Compound; Case; Functional; Remark; XPS chemical shift of Hf 4f7/2 from the substrate component [eV]
hydroxylated monoclinic HfO2(001), with 7.6 bridging OH per nm²; "surface Hf atom (bonded to 6 O, and to Cl of the adsorbate; 1.1 Å below the adsorbate-free surface's top heavy atom) beside intact adsorbed MoO2Cl2, coverage 0.95 per nm²"; PBEsol ΔSCF on r2SCAN+rVV10 geometries; "its lab check passed, but had no case like this; less sure for a transition metal in a compound"; -0.06